At the DFT (LDA) level, Cr1 Mo5 N8 W2 (space group P3m1) shows a density of electronic states g(E) within roughly 0.4 eV on either side of the Fermi level of 0.480 states/eV per atom. At the optB86b-vdW level, Al5 Cu7 Zr1 (space group C2) shows a density of electronic states g(E) within roughly 0.4 eV on either side of the Fermi level of 0.294 states/eV per atom. At the rVV10 level, a neutral W vacancy (next to 6 Se) in TaWSSe3 (space group P3m1) (36-atom cell) shows a density of electronic states g(E) within roughly 0.4 eV on either side of the Fermi level of 0.604 states/eV per atom. At the r2SCAN+SOC level, LaYSeS (space group R3m) shows a density of electronic states g(E) within roughly 0.4 eV on either side of the Fermi level of 0.438 states/eV per atom.